First-principles data

compound & space group & case & functional & remark & relative lowering of the 300 K lattice thermal conductivity [%] & 300 K thermal resistivity rise due to defects [m K/kW] \\
\hline
zinc-blende AlAs & F$\bar{4}$3m & As-site Sb, neutral, 1e20 defects/cm³ & r2SCAN + T-matrix and Boltzmann transport & this method missed its lab check & 49 & 9.7 \\
alpha-Al$_{2}$O$_{3}$ & R$\bar{3}$c & P interstitial, charge +3, no free-carrier scattering, 1e20 defects/cm³, averaged over directions & PBEsol (partly with r2SCAN force constants) + T-matrix and Boltzmann transport & the same calculation in r2SCAN missed its lab check on dopants that give free carriers; the defect's scattering is probably a little low & 30 & 12 \\
zinc-blende GeSi & F-43m & Nb on Ge's site, ordered model, charge +1, Nb relaxed off the site, no free-carrier scattering, 1e20 defects/cm³ & r2SCAN + T-matrix and Boltzmann transport & this method missed its lab check on dopants that give free carriers; the real, disordered material conducts heat much less well & 65 & 15 \\
3C-SiC & F$\bar{4}$3m & C-site W, charge +2, W relaxed off the site, no free-carrier scattering, 1e20 defects/cm³ & r2SCAN + T-matrix and Boltzmann transport & this method missed its lab check on dopants that give free carriers; the defect's scattering is probably a little low; may not be converged in the phonon mesh & 74 & 5.6 \\